Calculated properties

1. HfO2(-111) (monoclinic, chlorinated, terminal Cl 2.3/nm², bridging Cl 6.9/nm²), tricarbonyl(trimethylenemethane)ruthenium adsorbed, 1.31 nm² cell, gas at 10 Pa: transition-state theory on rev-vdW-DF2//r²SCAN+rVV10 (remark: not checked against measurements; includes the strain of a crowded layer) base-10 logarithm of the equilibrium fractional coverage of the intact adsorbate at 250 °C, without reactions -9.6